DFT results

GGA-PBEsol gives a (100) slab of tetragonal CeTeCl (space group P4/nmm) (6.6 Å film) a net magnetization of 0.33 μB per atom.
GGA-PBEsol gives a (100) slab of tetragonal Fe3PtNi3 (space group I4mm) (3.8 Å film) a net magnetization of 1.63 μB per atom.